formula	case	functional	remark	C_Q(¹⁷O) [MHz]
amorphous indium gallium zinc oxide with an atomic ratio of In:Ga:Zn = 3:1:1	O atom (bonded to 2 In and 2 Ga; to 2 In and 1 Ga without the defect; 2.98 Å from the defect) at interstitial H (charge -1; as a hydroxyl; nearest metals Ga at 2.5 Å, In at 2.7 Å, In at 3.0 Å, In at 3.0 Å and In at 3.3 Å)	LAK on r2SCAN geometries	such values missed their lab check; a learned potential made the glass; it may ionize in a larger cell; metals trap two of the electrons, and in HSE06 such forms are almost never as stable as charge +1; includes a lasting rearrangement of the glass	2.34
InGaZnO₄ with an amorphous structure	O atom (bonded to 2 Ga and 1 Zn; 3.63 Å from the defect) at an O vacancy holding one H (charge +1; as H on metal; the missing O was bonded to 1 In and 2 Zn; nearest metals Zn at 2.0 Å, In at 2.1 Å, Zn at 2.3 Å, Ga at 2.8 Å and Ga at 3.0 Å)	HSE06 on r2SCAN geometries	such values missed their lab check; a learned potential made the glass	6.37